First-principles data

- H at an N vacancy near the interface of hexagonal BN with monolayer WSe2, 1.9 Å into the h-BN from interface 1: TASK (remark: one site in one model; shallow levels aren't counted; includes a wider rearrangement of the stack; its depth differs with its charge) energetically favored charge state across the whole bandgap of monolayer (ML) WSe2 0.00 e
- O dangling bond (backed by two Al) with F in place of the O near the interface of amorphous Al2O3 on monolayer WSe2, 1.5 Å into the a-Al2O3 from interface 1: HSE06+D3(BJ) (remark: one site in one model; shallow levels aren't counted) energetically favored charge state across the whole bandgap of monolayer (ML) WSe2 0.00 e
- O vacancy near the a-HfO2/monolayer-WSe2 interface, d = 4.6 Å from interface 1 into a-HfO2, local coordination 4 × Hf: TASK (remark: one site in one model; shallow levels aren't counted; a lower structure may be missing) energetically favored charge state across the whole bandgap of monolayer (ML) WSe2 2 e